Computed values

HSE12 gives the (11-20) surface of TiVMo2N4 (space group P-6m2) (5.6 Å film) (remark: doubtful) a calculated minimum direct band gap of 0.273 eV.
HSE predicts that a (010) film of Tl4InI5 (about 10 Å thick) has a calculated minimum direct band gap of 2.507 eV.